Computed values

compound	symmetry	case	functional	remark	result
N(CH₃)₂ on Ni-terminated delta-Ni₂Si(100), cell setting b < a < c	-	1.05 nm² cell	optB88-vdW//rev-vdW-DF2	not checked against measurements; the surface itself rearranges; a forced packing, past saturation	integral formation energy per adsorbate at 7.6 nm⁻² coverage, vs. CH₄(g), NH₃(g) and H₂(g) 2.45 eV
Te-doped m-Hf₀.₅Zr₀.₅O₂ (P21/c), 12.5 cat% Te	-	stress-free, one quasi-random Hf14Zr14Te4O64 cell	DFT (r2SCAN)	-	orientationally averaged static dielectric constant, clamped cell 22.9; lowest eigenvalue of the clamped static dielectric tensor 19.0; intermediate principal static κ at fixed strain 23.5; largest principal static εr at constant strain 26.1
otherwise H-passivated Si(110) surface	-	reaction Br* + H* → HBr(g) (recombinative desorption) at two bonded surface atoms (Si-Br and Si-H), 1.25 nm² cell	r2SCAN+rVV10	this method missed its lab check on barriers; the saddle may be that of another motion	barrier height 2.89 eV; Eb,rev referenced to the adsorbed products 0.08 eV; overall energy barrier including desorption (largest rise from any state to a later one) 3.17 eV
native copper oxide modeled as Cu₂O(100) with 5.6 bridging OH nm⁻²	-	tetrakis(dimethylamido)hafnium adsorbed on a full inhibitor layer of 3-hexyne (bound by hexyne + H* → C6H11*; 2.8 per nm²), 1.43 nm² cell	r2SCAN+rVV10	not checked against measurements	adsorption energy of the intact molecule, negative when bound -0.59 eV
cubic BAs	F-43m	interstitial C	r2SCAN with HSE06 band edges	a lower state may be missing	most positive thermodynamically stable charge state 1 e; lowest stable defect charge state -1 e
IrH(PF3)4 adsorbed on Si-terminated IrSi(011) (axes b < a < c) precovered with 5.1 Cl per nm²	-	1.57 nm² cell	rev-vdW-DF2	this method missed its lab check on clean surfaces	adsorption energy ΔE_ads (exothermic negative) -0.38 eV
slab model of the orthorhombic Pca21 Hf₀.₅Zr₀.₅O₂ (001) surface (free-standing, 2 cation layers)	-	polar axis c, Hf and Zr in alternate planes, with 1 × (F⁻ added on the positive face and O replaced by F on the negative face) per 26 Å² cell	one-shot HSE06 on r2SCAN+rVV10 orbitals and geometries	not checked against measurements; it may have no barrier to the lower form; only metastable; the k-mesh can miss a band edge	ionization energy at the positive polar face 8.41 eV; ionisation potential at the negatively polarised face 8.38 eV; depth of the conduction band minimum below the vacuum level of the positive polar face 2.97 eV; electron affinity of the negative polar surface 2.93 eV; calculated Eg (counting any surface states) 5.45 eV
Lu-doped rocksalt Al₀.₇₅Sc₀.₂₅N with 2.08% of the cation sites substituted	-	stress-free, one quasi-random Al35Sc12LuN48 cell	DFT-PBEsol	the same calculation in r2SCAN+rVV10 missed its lab check	relative energy with respect to the wurtzite phase 77.8 meV per formula unit
a free-standing (100) film of 3 cation layers cut from body-centred tetragonal (P42/mnm) GaN	-	indexed on a 5.5 × 5.5 × 3.2 Å cell, bare	r2SCAN+rVV10	not checked against measurements	surface formation energy (mean of both faces) 1.46 J/m2; total energy with respect to the bulk wurtzite structure (space group P63mc) 656.2 meV per cation; energy of the crystal that it was cut from relative to the bulk wurtzite (P63mc) phase 125.9 meV per cation; absolute difference in E_vac between the top and bottom surfaces 0.00 eV
amorphous InGaO_x (In/Ga = 1/5)	-	H atom (neighbours Ga at 1.68 Å (which has 4 O), In at 2.01 Å (5 O); nearest O at 2.50 and 2.54 Å) at an O vacancy holding two H (charge 0; as two H on metals; the missing O was bonded to 1 In and 3 Ga; nearest metals Ga at 2.1 Å, Ga at 2.1 Å, In at 2.3 Å, Ga at 2.8 Å and In at 3.5 Å)	LAK on r2SCAN geometries	such values missed their lab check, which had only other elements; a learned potential made the glass	electric quadrupole coupling constant C_Q of the ²H nucleus 0.082 MHz; η (EFG) 0.03
rock salt Al0.75Sc0.25N with Zn on 8.33% of the cation sites and O on 8.33% of the anion sites	-	stress-free, one quasi-random Al32Sc12Zn4N44O4 cell	r2SCAN+rVV10	-	average QTAIM atomic charge of Al 2.53 e; average QTAIM atomic charge of Sc 1.90 e; average QTAIM atomic charge of Zn 1.18 e; average QTAIM atomic charge of N -2.31 e; average QTAIM atomic charge of O -1.67 e
gaseous Ni(CO)2(PMe3)	-	name: dicarbonyl(trimethylphosphine)nickel	ωB97M-V without VV10//ωB97X-D3(BJ)	not checked against measurements	mean static electronic polarizability ⟨α⟩ 18.6 Å3
Ti substituting for Si at the (011) twin boundary in C54 TiSi₂	-	3.53 solute atoms per nm², with a the shortest axis and c the longest	DFT (r2SCAN)	-	shortest Ti–Si interatomic distance 2.47 Å; minimum Ti-Ti internuclear distance 2.60 Å; net atomic charge of the Ti solute from Bader analysis 0.96 e; normal expansion relative to the clean grain boundary 0.16 Å
amorphous oxide with a metal composition of In:Ga:Zn = 1:4:1	-	O atom (bonded to 2 Ga and 1 Zn; 3.51 Å from the defect) at interstitial H (charge -1; as a hydroxyl; nearest metals Ga at 2.4 Å, Ga at 2.4 Å, Ga at 2.4 Å, Ga at 2.5 Å and Ga at 2.8 Å)	HSE06 on r2SCAN geometries	such values missed their lab check; a learned potential made the glass; it may ionize in a larger cell; metals trap two of the electrons, and in HSE06 such forms are almost never as stable as charge +1	¹⁷O C_Q 5.60 MHz
α-Ga₂O₃	-	point defect Liᵢ, charge +1, no free-carrier scattering, 1e20 defects/cm³	r2SCAN + T-matrix and Boltzmann transport	this method missed its lab check on dopants that give free carriers; the defect's scattering is probably a little low	average phonon-defect scattering rate at 1.5 THz 0.50 ns⁻¹; average phonon-defect scattering rate at 2 THz 1.6 ns⁻¹; average phonon-defect scattering rate at 3 THz 13 ns⁻¹; average phonon-defect scattering rate at 4 THz 61 ns⁻¹; average phonon-defect scattering rate at 6 THz 53 ns⁻¹; average phonon-defect scattering rate at 8 THz 99 ns⁻¹
gaseous BMe2(iPr)	-	name: isopropyldimethylborane	CCSD(T)//ωB97X-D3(BJ)	-	ionization energy without geometry relaxation 10.10 eV; adiabatic IE 9.04 eV
electron-impact fragmentation of SnF(OH)₂ gas into the cation Sn(OH)₂⁺ and the atomic anion F⁻	-	-	r2SCAN-D4//ωB97X-D3(BJ)	not checked against measurements	thermochemical threshold at 0 K 9.06 eV
decomposition of adsorbed CCHCCHO to adsorbed CCHO and adsorbed CHC on the Mo(321) surface	-	-	RPBE//rev-vdW-DF2	not checked against measurements	reaction energy with each species adsorbed separately -0.54 eV
fcc Cu	-	point defect Mo_Cu	RPBE	the same calculation in PBEsol missed its lab check	triply degenerate eigenvalue of the elastic dipole tensor (> 0 for dilatation of the crystal) 3.9 eV
amorphous InGaZnO4 of low density (4.75 g/cm³)	-	In atom (bonded to 5 O; 2.82 Å from the defect) at interstitial H (charge +1; as a hydroxyl; nearest metals Zn at 2.5 Å, Ga at 2.6 Å, Zn at 2.6 Å, In at 2.6 Å and In at 2.8 Å)	DFT (r2SCAN)	not checked against measurements; a learned potential made the glass; without the cell's charged background, about 0.2 eV higher per unit of positive charge; with the core hole its sign may differ	initial-state In 1s core-level shift (CLS) from the mean In binding energy in the defect-free film 0.32 eV; initial-state In 1s core-level shift (CLS) from the same atom's binding energy in the pristine structure 0.25 eV
surface obtained from bare rutile TiO₂(110) by removing 1.7 O per nm² and incorporating 2 Br for every O lost	-	reaction O(surface) + 2 HBr(g) → 2 Br(surface) + H2O(g), 1.15 nm² cell	HSE06//r2SCAN+rVV10	not checked against measurements; a rebuilt layer, which a real surface needn't reach; sensitive to the slab's thickness	mean differential reaction energy over the range from zero to this coverage -0.86 eV; avg. reaction energy, initial coverage 0.9 nm⁻², final coverage as stated -0.75 eV
alpha-AlF3	R-3c	interstitial B	G0W0@r2SCAN + r2SCAN relaxation energies	a lower state may be missing; an unsure finite-size correction; the host's gap may be too narrow; not converged with the cell's size; not checked against measurements	transition level (3+/+) above Ev 7.07 eV
aqueous cleavage of the As-O bond of As(OH)2-OAs(OH)2 (a cluster model of the native oxide of a III-V compound of As) by water	-	3 further explicit waters, in pure water, associative path	ωB97M-V/SMD//B3LYP-D4	this method missed its lab check	electronic complexation energy (reactant complex minus separated reactants) -38.9 kJ/mol; electronic energy of the As–O bond-forming first transition state with respect to the separated reactants 40.1 kJ/mol; relative electronic energy of the adduct intermediate (separated reactants set to zero) 39.4 kJ/mol; electronic energy of the product complex relative to the isolated reactants -39.1 kJ/mol
individual W atom on the (111) surface of Rh	-	-	RPBE	the same calculation in r2SCAN+rVV10 missed its lab check on barriers	surface migration energy by the hopping mechanism, easiest direction 0.435 eV
clean arsenic-terminated germanium (001) surface, 2×1	-	reaction 2 As (top layer) → As2(g) + a dimer vacancy (desorption of a group V dimer) at the two atoms of one dimer (bare As and bare As), 2.56 nm² cell	RPBE//r2SCAN+rVV10	not checked against measurements; for the first to leave a perfect terrace; no saddle was found	barrier height 3.93 eV
gaseous Ta(NEt2)	-	name: (diethylamido)tantalum	r2SCAN-D4//ωB97X-D3(BJ)	not checked against measurements	vertical electron affinity 0.17 eV; adiabatic electron affinity 0.22 eV; vertical detachment energy of the anion 0.30 eV
polycrystalline L12 Al3Sc interconnect line with no liner	-	trench twice as deep as wide, 295 K, diffuse walls, grains as long as the conductor is wide	r2SCAN + a Boltzmann-Landauer line model	not checked against measurements; some of the line model's inputs missed their lab checks; the grain boundaries' resistance may depend on the cell	R/L at 8 nm trench width 3220 Ω/μm; R/L at 10 nm trench width 1710 Ω/μm; R/L at 15 nm trench width 551 Ω/μm; R/L at 20 nm trench width 251 Ω/μm; R/L at 50 nm trench width 23.2 Ω/μm
LiIr₃	Imm2	r2SCAN structure, axes a < c < b	hybrid DFT (HSE06)	-	ballistic-limit conductance per cross-sectional area, current crossing the (001) plane 0.807 ×10¹⁵ S/m²; ballistic-limit conductance per cross-sectional area, current crossing the (100) plane 1.16 ×10¹⁵ S/m²; ballistic-limit conductance per cross-sectional area, current crossing the (010) plane 0.675 ×10¹⁵ S/m²; ballistic-limit conductance per cross-sectional area, current crossing the (110) plane 1.14 ×10¹⁵ S/m²; ballistic-limit conductance per cross-sectional area, current crossing the (101) plane 1.08 ×10¹⁵ S/m²; ballistic-limit conductance per cross-sectional area, current crossing the (011) plane 0.812 ×10¹⁵ S/m²
interstitial B at the coincidence interface of Si-terminated CoSi2(111) with Ta-terminated WC-type TaN(0001)	-	one solute atom per 0.86 nm², matched at 7:12 surface cells, rotated by 10.9°, TaN strained by -2.2% and -2.2%	RPBE	the same calculation in r2SCAN missed its lab check; an idealized interface, with no sites tried inside the TaN; the conductor would break within itself first	free-surface minus interface segregation energy per solute atom (Rice-Wang, negative = embrittling), with the solute on the CoSi₂ fracture surface 0.84 eV
TaN	Fm-3m	in shear on (001) along [110], other stresses relaxed	RPBE	in r2SCAN the structure is unstable, or nearly so, even before it's strained	τ_true at shear strain γ = 16.6% 8.12 GPa; τ_true at shear strain γ = 17.5% 8.25 GPa; τ_true at shear strain γ = 21% 9.87 GPa; τ_true at shear strain γ = 24.5% 12.6 GPa; τ_true at shear strain γ = 28% 15.7 GPa; τ_true at shear strain γ = 31.5% 18.6 GPa
single gas-phase pair of neutral Ar and I atoms	-	lowest electronic state found, classical scattering by the repulsive part of the potential, by centre-of-mass energy	scalar-relativistic MP2	not checked against measurements	σm at 100 eV 4.96 Å²; σm at 300 eV 2.91 Å²; σm at 1000 eV 1.44 Å²; σm at 3000 eV 0.695 Å²
O vacancy near the interfaces of Hf₀.₅Zr₀.₅O₂ over SiO₂ on Si(001)	-	0.1 Å into the amorphous Hf0.5Zr0.5O2 from interface 3, the second interface of SiO2 with Hf0.5Zr0.5O2, at a site bonded to 1 Si + 1 Zr	hybrid DFT (HSE06)	one site in one model; one charge is only metastable; this method missed its lab check	thermodynamic transition level ε(+1/0) relative to the Si valence band maximum -1.00 eV; (+1/0) charge transition level below the CBM of Si 2.12 eV; (+1/0) charge transition level above the a-Hf₀.₅Zr₀.₅O₂ VBM 2.29 eV; E_CBM(a-Hf₀.₅Zr₀.₅O₂) − ε(+1/0) 3.02 eV; (+1/0) charge transition level above the a-SiO₂ VBM 2.86 eV; E_CBM(a-SiO₂) − ε(+1/0) 4.61 eV